First-principles data

## orthorhombic Ag₇SeS₂F₂ [#44]
DFT (r2SCAN) results
silver 4d occupation number per atom: 9.8
occupied Ag 4d band center relative to the Fermi level: -3.25 eV
selenium 4p occupation number per atom: 4.8
occupied Se 4p band center relative to the Fermi level: -2.63 eV
sulfur 3p occupation number per atom: 4.8
occupied S 3p band center relative to the Fermi level: -3.25 eV